Calculated properties

crystal, space group, system, theory, result
alpha-ThSi2-type calcium disilicide, -, lattice parameters set to LaSi2 values, PBEsol, DOS within ~0.2 eV of EF 0.283 states/eV per atom; direction-averaged Drude plasma frequency 4.019 eV; in-plane Drude plasma frequency 4.405 eV; intraband plasma frequency ωp (E ∥ c) 3.108 eV; direction-averaged ρλ 21.50 10⁻¹⁶ Ω m²; basal-plane ρλ 18.59 10⁻¹⁶ Ω m²
Ti3SiSe8, C2/m, -, PBEsol, atomic volume 20.6 Å3/atom
Ga5P2As3, R3m, -, SevenNet-l3i5 (machine-learned potential), atomic volume 22.4 Å3/atom
Ba2ZnN2, I4/mmm, "-3% biaxial strain in the (100) plane, other dimensions held", PBE0@PBE, theoretical lowest direct bandgap 1.539 eV